DFT results

Lu-doped polar orthorhombic ZrO2 (Pca2₁) with Lu on 6.25% of cation sites and charge-compensating vacancies on 1.56% of O sites, biaxially strained (0%) (001) film, single Zr30Lu2O63 SQS, coherent polarization reversal, O-crossing path through Pbcm (cation planes traversed) by PBEsol (remark: the same calculation in r2SCAN+rVV10 missed its lab check; real films switch at far lower fields) -> intrinsic coercive field from the path's steepest slope (forward) 15.9 MV/cm, intrinsic coercive field from the path's steepest slope (backward) 15.3 MV/cm
Mg-Si co-doped wurtzite AlN with 8.33% Mg and 8.33% Si on the cation sites, (0001) film with εxx = εyy = 0% in the film plane, one Al40Mg4Si4N48 SQS supercell, all dipoles reversed together via the layered hexagonal structure by PBEsol (remark: the same calculation in r2SCAN+rVV10 missed its lab check; real films switch at far lower fields) -> intrinsic coercive field from the path's steepest slope (forward) 35.5 MV/cm, intrinsic coercive field from the path's steepest slope (backward) 35.4 MV/cm
polar orthorhombic (Pca21) Hf0.75Zr0.25O2 with Ca on 6.25% of the cation sites and compensating vacancies on 3.12% of the O sites, stress-free, one quasi-random Hf23Zr7Ca2O62 cell, uniform polarization reversal with the polar and spacer layers swapping roles by PBEsol (remark: the same calculation in r2SCAN+rVV10 missed its lab check; real films switch at far lower fields) -> intrinsic coercive field from the path's steepest slope (forward) 9.4 MV/cm, intrinsic coercive field from the path's steepest slope (backward) 4.3 MV/cm
wurtzite AlN alloyed with Y at 33.3% of the cation sites, (0001) film with εxx = εyy = -2% in the film plane, one Al32Y16N48 SQS supercell, all dipoles reversed together via the layered hexagonal structure by LDA (remark: the same calculation in r2SCAN+rVV10 missed its lab check; real films switch at far lower fields) -> intrinsic coercive field from the path's steepest slope (forward) 37.4 MV/cm, intrinsic coercive field from the path's steepest slope (backward) 37.1 MV/cm